compound  space group  system  method  result
CsRbPb2I6  P4/mmm  -  PET-MAD-S 1.6 (machine-learned potential)  lowest optical-branch frequency at the BZ center (negative for an imaginary mode) -29.29 1/cm
MnCuF4  Cmmm  -  PET-OMat-S (machine-learned potential)  lowest optical-branch frequency at the BZ center (negative for an imaginary mode) -175.5 1/cm
2H-WSe2  P63/mmc  +1.2% biaxial strain in the (0001) plane  PBE+D3(BJ)  lowest optical-branch frequency at the BZ center (negative for an imaginary mode) 25.20 1/cm; mean clamped-ion dielectric constant 13.18
Ga2 N6 Sc3 Y1  Cm  -  MACE-MPA-0 (machine-learned potential)  lowest optical-branch frequency at the BZ center (negative for an imaginary mode) 85.93 1/cm
ordered ZnS₀.₅Se₀.₅  P3m1  -  PBE  lowest optical-branch frequency at the BZ center (negative for an imaginary mode) 46.06 1/cm
Heusler TaRu2Al  Fm-3m  at 15 GPa  WC  lowest optical-branch frequency at the BZ center (negative for an imaginary mode) 195.3 1/cm
Hf1 Si5 Ta2 Ti2  R3m  -  PET-OMAD-S (machine-learned potential)  lowest optical-branch frequency at the BZ center (negative for an imaginary mode) 72.19 1/cm
ordered Sn₀.₂₅Si₀.₇₅  R3m  -  PBEsol  lowest optical-branch frequency at the BZ center (negative for an imaginary mode) 74.22 1/cm